Q: What does HLE16 give for CdSiF6 (R-3)?
A: The average ε_∞ is 1.857, the long-wavelength refractive index n_∞ averaged over polarisation directions is 1.363 and the extraordinary minus ordinary refractive index is 0.007.

Q: What does PBEsol give for ZnTiN2 (P3m1)?
A: The average ε_∞ is 12.26 and the long-wavelength refractive index n_∞ averaged over polarisation directions is 3.501.

Q: What does r2SCAN give for ordered NaCaAs0.75P0.25 (P-43m)?
A: The average ε_∞ is 5.627, the long-wavelength refractive index n_∞ averaged over polarisation directions is 2.372 and the extraordinary minus ordinary refractive index is 0.000.

Q: What does PBEsol give for Ca2Al2O5 (Fmmm)?
A: The average ε_∞ is 3.461 and the long-wavelength refractive index n_∞ averaged over polarisation directions is 1.861.

Task: estimate the LDA result for CaBi2ZrO6 (R3) (at 3 GPa).
Answer: average ε_∞ 5.708, long-wavelength refractive index n_∞ averaged over polarisation directions 2.389 and extraordinary minus ordinary refractive index -0.088

Q: What does r2SCAN give for ordered Cd0.8Mg0.2S0.8Se0.2 (R3m) (+0.8% biaxial strain in the (11-20) plane) (remark: doubtful)?
A: The average ε_∞ is 5.296 and the long-wavelength refractive index n_∞ averaged over polarisation directions is 2.301.

Task: estimate the r2SCAN result for RaBaSe2 (Pmmm) (3 + 3 superlattice).
Answer: average ε_∞ 4.681 and long-wavelength refractive index n_∞ averaged over polarisation directions 2.163

Task: estimate the PBEsol result for Rb2OsO2F4 (C2/m) (+1.5% shear strain between [010] and [100]) (remark: doubtful).
Answer: average ε_∞ 2.675 and long-wavelength refractive index n_∞ averaged over polarisation directions 1.635

Task: estimate the r2SCAN+D3(BJ)-ATM result for Ga2Sc3N5 (R3m) (on the lattice of Ga2Al3N5).
Answer: average ε_∞ 6.111, long-wavelength refractive index n_∞ averaged over polarisation directions 2.472 and extraordinary minus ordinary refractive index -0.047

Q: What does AK13 give for CuRbO (I4/mmm)?
A: The average ε_∞ is 3.211 and the long-wavelength refractive index n_∞ averaged over polarisation directions is 1.792.

Task: estimate the PBEsol result for SiO2 (Ibam).
Answer: average ε_∞ 2.423 and long-wavelength refractive index n_∞ averaged over polarisation directions 1.556
Experiment gives SiO2 (amorphous) an electronic permittivity of 2.13 (293 K, square of refractive index). Experiment gives SiO2 (quartz, P3121) a refractive index of 1.55 (average index).

Task: estimate the PBEsol result for AlLaS2 (Pmn21).
Answer: average ε_∞ 13.51 and long-wavelength refractive index n_∞ averaged over polarisation directions 3.676

Q: What does r2SCAN give for ZrZnF6 (R-3) (-0.8% uniaxial strain along [0001])?
A: The average ε_∞ is 2.118, the long-wavelength refractive index n_∞ averaged over polarisation directions is 1.455 and the extraordinary minus ordinary refractive index is 0.000.

Task: estimate the r2SCAN result for ZnLuPO (R-3m) (-2.4% uniaxial strain along [1-100], other dimensions held) (remark: doubtful).
Answer: average ε_∞ 7.799 and long-wavelength refractive index n_∞ averaged over polarisation directions 2.793

Task: estimate the SOGGA11 result for α-ZnCl2.
Answer: average ε_∞ 2.698, long-wavelength refractive index n_∞ averaged over polarisation directions 1.643 and extraordinary minus ordinary refractive index 0.024
When it is measured, the refractive index is 1.687 (α, at 589 nm, lower of two principal indices).

Q: What does r2SCAN give for Ga4Al2As5P (Cm)?
A: The average ε_∞ is 9.707 and the long-wavelength refractive index n_∞ averaged over polarisation directions is 3.116.